r2SCAN gives trigonal C2MnRe4 (space group #164) a total magnetic moment per atom of 0.00 μB per atom.
r2SCAN+rVV10 gives KSbTe2 (space group Fdd2) a total magnetic moment per atom of 0.00 μB per atom.
r2SCAN predicts that Ru2AlSi (space group Fm-3m) has a total magnetic moment per atom of 0.00 μB per atom.
r2SCAN gives orthorhombic H3Ta2W (space group #66) a total magnetic moment per atom of 0.00 μB per atom.
r2SCAN+rVV10 predicts that orthorhombic AgK2Sb (space group #63) has a total magnetic moment per atom of 0.00 μB per atom.
r2SCAN+rVV10 predicts that monoclinic silver(I) cyanate (space group #11) has a total magnetic moment per atom of 0.00 μB per atom.
r2SCAN gives LuMnCoB2 (space group I-4m2) (remark: the magnetic order is undecided) a total magnetic moment per atom of 0.00 μB per atom.
r2SCAN gives trigonal BiF6NaSr (space group #147) a total magnetic moment per atom of 0.00 μB per atom.
r2SCAN+rVV10 predicts that rhombohedral LiN2Ta (space group #166) has a total magnetic moment per atom of 0.00 μB per atom.
r2SCAN predicts that tetragonal Ge3NaPt (space group #107) has a total magnetic moment per atom of 0.00 μB per atom.
r2SCAN+rVV10 gives hexagonal I3RbY (space group #194) a total magnetic moment per atom of 0.00 μB per atom.
PBEsol gives cubic PPtRh (space group #216) a total magnetic moment per atom of 0.00 μB per atom.
r2SCAN predicts that hexagonal BBaNdO4 (space group #187) (remark: 4f moments left out) has a total magnetic moment per atom of 0.00 μB per atom.
r2SCAN+rVV10 gives BaZn2Cl6 (space group P2) a total magnetic moment per atom of 0.00 μB per atom.
r2SCAN predicts that orthorhombic LaO4ScSr (space group #36) has a total magnetic moment per atom of 0.00 μB per atom.
r2SCAN predicts that tetragonal CaNiSi2Zn (space group #119) has a total magnetic moment per atom of 0.00 μB per atom.
r2SCAN predicts that cubic Ca3Ge4Rh4 (space group #217) has a total magnetic moment per atom of 0.00 μB per atom.
r2SCAN+rVV10 gives triclinic HMoO3 (space group #1) a total magnetic moment per atom of 0.00 μB per atom.
r2SCAN predicts that Sr7Ag2Al12O24 (space group R3m) has a total magnetic moment per atom of 0.00 μB per atom.
r2SCAN+rVV10 predicts that cubic GaLiNbRh (space group #216) has a total magnetic moment per atom of 0.00 μB per atom.
r2SCAN predicts that tetragonal IrSi3Th (space group #107) has a total magnetic moment per atom of 0.00 μB per atom.
PBE predicts that cubic zirconium monophosphide has a total magnetic moment per atom of 0.00 μB per atom.
r2SCAN predicts that monoclinic Na2S4O6·2H2O (space group #5) has a total magnetic moment per atom of 0.00 μB per atom.
r2SCAN+rVV10 predicts that rhombohedral BaNa4O3 (space group #166) has a total magnetic moment per atom of 0.00 μB per atom.
r2SCAN gives rhombohedral N3SSc4 (space group #166) a total magnetic moment per atom of 0.00 μB per atom.
r2SCAN predicts that hexagonal ruthenium monoboride (space group #187) has a total magnetic moment per atom of 0.00 μB per atom.
r2SCAN+rVV10 gives orthorhombic F3OSb (space group #36) a total magnetic moment per atom of 0.00 μB per atom.
r2SCAN gives rhombohedral barium dibromide (space group #160) a total magnetic moment per atom of 0.00 μB per atom.
r2SCAN predicts that cubic ordered PtIn1.5Al0.5 (space group #224) has a total magnetic moment per atom of 0.00 μB per atom.
r2SCAN gives rhombohedral Sb2ThY (space group #166) a total magnetic moment per atom of 0.00 μB per atom.
HSE06 predicts that monoclinic CuScTe2 (space group #9) has a total magnetic moment per atom of 0.00 μB per atom.
r2SCAN+rVV10 predicts that monoclinic Li2NaNbSe4 (space group #12) has a total magnetic moment per atom of 0.00 μB per atom.